DFT results

BaInGa intermetallic (P4/nmm); r2SCAN; plasma frequency: 2.66 eV; rms Fermi velocity: 7.08 ×10⁵ m/s; resistivity times mean free path: 52.8 ×10⁻¹⁶ Ω m²; lowest plasma frequency: 0.95 eV; highest plasma frequency: 3.19 eV; resistivity times mean free path along best axis: 37.7 ×10⁻¹⁶ Ω m²
AuSn5P4 (I4/mmm); r2SCAN; plasma frequency: 6.72 eV; rms Fermi velocity: 9.70 ×10⁵ m/s; resistivity times mean free path: 11.4 ×10⁻¹⁶ Ω m²; lowest plasma frequency: 4.58 eV; highest plasma frequency: 7.57 eV; resistivity times mean free path along best axis: 9.10 ×10⁻¹⁶ Ω m²
Y6MgRu5 (Immm); r2SCAN; plasma frequency: 4.10 eV; rms Fermi velocity: 4.84 ×10⁵ m/s; resistivity times mean free path: 15.1 ×10⁻¹⁶ Ω m²; lowest plasma frequency: 3.85 eV; highest plasma frequency: 4.24 eV; resistivity times mean free path along best axis: 13.6 ×10⁻¹⁶ Ω m²
ZrNi6Si4 (P-6m2); r2SCAN; plasma frequency: 3.04 eV; rms Fermi velocity: 2.29 ×10⁵ m/s; resistivity times mean free path: 15.2 ×10⁻¹⁶ Ω m²; lowest plasma frequency: 2.72 eV; highest plasma frequency: 3.60 eV; resistivity times mean free path along best axis: 10.6 ×10⁻¹⁶ Ω m²
Ba14Rh3Au6 intermetallic (Cm); r2SCAN; plasma frequency: 1.22 eV; rms Fermi velocity: 1.84 ×10⁵ m/s; resistivity times mean free path: 64.7 ×10⁻¹⁶ Ω m²; lowest plasma frequency: 1.04 eV; highest plasma frequency: 1.39 eV; resistivity times mean free path along best axis: 53.6 ×10⁻¹⁶ Ω m²
barium gold aluminum silicide Ba2Au2Al6Si3 (I4mm); r2SCAN; plasma frequency: 3.18 eV; rms Fermi velocity: 5.04 ×10⁵ m/s; resistivity times mean free path: 26.7 ×10⁻¹⁶ Ω m²; lowest plasma frequency: 1.81 eV; highest plasma frequency: 3.68 eV; resistivity times mean free path along best axis: 20.2 ×10⁻¹⁶ Ω m²
BaIn11Ga intermetallic (C2/m); r2SCAN; plasma frequency: 5.38 eV; rms Fermi velocity: 8.44 ×10⁵ m/s; resistivity times mean free path: 15.2 ×10⁻¹⁶ Ω m²; lowest plasma frequency: 5.25 eV; highest plasma frequency: 5.52 eV; resistivity times mean free path along best axis: 14.7 ×10⁻¹⁶ Ω m²
Th3Au4 (R-3); r2SCAN; plasma frequency: 2.14 eV; rms Fermi velocity: 2.20 ×10⁵ m/s; resistivity times mean free path: 26.1 ×10⁻¹⁶ Ω m²; lowest plasma frequency: 1.94 eV; highest plasma frequency: 2.24 eV; resistivity times mean free path along best axis: 24.7 ×10⁻¹⁶ Ω m²
La4Pd2Cu5 intermetallic (P2/m); r2SCAN; plasma frequency: 3.23 eV; rms Fermi velocity: 3.79 ×10⁵ m/s; resistivity times mean free path: 19.1 ×10⁻¹⁶ Ω m²; lowest plasma frequency: 2.89 eV; highest plasma frequency: 3.49 eV; resistivity times mean free path along best axis: 16.7 ×10⁻¹⁶ Ω m²
BaAg2In2 (I4/mmm); r2SCAN; plasma frequency: 5.25 eV; rms Fermi velocity: 7.07 ×10⁵ m/s; resistivity times mean free path: 13.6 ×10⁻¹⁶ Ω m²; lowest plasma frequency: 3.75 eV; highest plasma frequency: 5.86 eV; resistivity times mean free path along best axis: 10.9 ×10⁻¹⁶ Ω m²
W3MnIr4 intermetallic (I4/mmm); r2SCAN; plasma frequency: 4.26 eV; rms Fermi velocity: 4.64 ×10⁵ m/s; resistivity times mean free path: 14.5 ×10⁻¹⁶ Ω m²; lowest plasma frequency: 3.30 eV; highest plasma frequency: 4.66 eV; resistivity times mean free path along best axis: 12.2 ×10⁻¹⁶ Ω m²
lanthanum magnesium tin nitride LaMg2SnN (P4/mmm); r2SCAN; plasma frequency: 1.81 eV; rms Fermi velocity: 6.33 ×10⁵ m/s; resistivity times mean free path: 99.9 ×10⁻¹⁶ Ω m²; lowest plasma frequency: 0.98 eV; highest plasma frequency: 2.11 eV; resistivity times mean free path along best axis: 76.5 ×10⁻¹⁶ Ω m²
lanthanum aluminum germanide La6Al2Ge (P-62m); r2SCAN; plasma frequency: 1.74 eV; rms Fermi velocity: 2.37 ×10⁵ m/s; resistivity times mean free path: 41.8 ×10⁻¹⁶ Ω m²; lowest plasma frequency: 1.51 eV; highest plasma frequency: 2.13 eV; resistivity times mean free path along best axis: 29.2 ×10⁻¹⁶ Ω m²
MgCoNi14 intermetallic (Amm2); r2SCAN; plasma frequency: 5.24 eV; rms Fermi velocity: 3.20 ×10⁵ m/s; resistivity times mean free path: 8.34 ×10⁻¹⁶ Ω m²; lowest plasma frequency: 4.80 eV; highest plasma frequency: 5.48 eV; resistivity times mean free path along best axis: 7.34 ×10⁻¹⁶ Ω m²
Y2Au4ZnIn intermetallic (P4/mmm); r2SCAN; plasma frequency: 6.07 eV; rms Fermi velocity: 8.06 ×10⁵ m/s; resistivity times mean free path: 11.5 ×10⁻¹⁶ Ω m²; lowest plasma frequency: 6.01 eV; highest plasma frequency: 6.21 eV; resistivity times mean free path along best axis: 11.1 ×10⁻¹⁶ Ω m²
Ba2RhPtSn4 intermetallic (Amm2); r2SCAN; plasma frequency: 4.04 eV; rms Fermi velocity: 6.48 ×10⁵ m/s; resistivity times mean free path: 20.2 ×10⁻¹⁶ Ω m²; lowest plasma frequency: 3.15 eV; highest plasma frequency: 4.56 eV; resistivity times mean free path along best axis: 16.4 ×10⁻¹⁶ Ω m²
Mg2Pt2Zn intermetallic (Immm); r2SCAN; plasma frequency: 6.47 eV; rms Fermi velocity: 9.75 ×10⁵ m/s; resistivity times mean free path: 12.2 ×10⁻¹⁶ Ω m²; lowest plasma frequency: 5.24 eV; highest plasma frequency: 7.81 eV; resistivity times mean free path along best axis: 8.62 ×10⁻¹⁶ Ω m²
Y5Pt2In4 (Pbam); r2SCAN; plasma frequency: 2.99 eV; rms Fermi velocity: 3.86 ×10⁵ m/s; resistivity times mean free path: 23.8 ×10⁻¹⁶ Ω m²; lowest plasma frequency: 1.77 eV; highest plasma frequency: 4.25 eV; resistivity times mean free path along best axis: 13.8 ×10⁻¹⁶ Ω m²
terbium platinum germanide TbPt2Ge2 (P4/nmm); r2SCAN; plasma frequency: 4.80 eV; rms Fermi velocity: 5.60 ×10⁵ m/s; resistivity times mean free path: 12.8 ×10⁻¹⁶ Ω m²; lowest plasma frequency: 3.22 eV; highest plasma frequency: 5.41 eV; resistivity times mean free path along best axis: 10.2 ×10⁻¹⁶ Ω m²
La2Cu3Ag intermetallic (Fmmm); r2SCAN; plasma frequency: 4.57 eV; rms Fermi velocity: 5.44 ×10⁵ m/s; resistivity times mean free path: 13.5 ×10⁻¹⁶ Ω m²; lowest plasma frequency: 3.80 eV; highest plasma frequency: 4.98 eV; resistivity times mean free path along best axis: 11.6 ×10⁻¹⁶ Ω m²
LaCoZn (P-62m); r2SCAN; plasma frequency: 2.09 eV; rms Fermi velocity: 2.28 ×10⁵ m/s; resistivity times mean free path: 29.7 ×10⁻¹⁶ Ω m²; lowest plasma frequency: 1.95 eV; highest plasma frequency: 2.35 eV; resistivity times mean free path along best axis: 25.3 ×10⁻¹⁶ Ω m²
SrMg3Sn2 intermetallic (C2/m); r2SCAN; plasma frequency: 2.12 eV; rms Fermi velocity: 3.70 ×10⁵ m/s; resistivity times mean free path: 47.3 ×10⁻¹⁶ Ω m²; lowest plasma frequency: 1.51 eV; highest plasma frequency: 2.69 eV; resistivity times mean free path along best axis: 32.0 ×10⁻¹⁶ Ω m²
La8Co3Ru intermetallic (Cm); r2SCAN; plasma frequency: 1.87 eV; rms Fermi velocity: 2.36 ×10⁵ m/s; resistivity times mean free path: 35.9 ×10⁻¹⁶ Ω m²; lowest plasma frequency: 1.63 eV; highest plasma frequency: 1.99 eV; resistivity times mean free path along best axis: 31.7 ×10⁻¹⁶ Ω m²
Y2CoInC (P4/mmm); r2SCAN; plasma frequency: 2.59 eV; rms Fermi velocity: 3.04 ×10⁵ m/s; resistivity times mean free path: 25.5 ×10⁻¹⁶ Ω m²; lowest plasma frequency: 2.47 eV; highest plasma frequency: 2.64 eV; resistivity times mean free path along best axis: 24.9 ×10⁻¹⁶ Ω m²